Simulation summary

Hf2N2Se (P6_3/mmc) by PET-OMat-S (machine-learned potential) → cell volume per atom 15.1 Å³/atom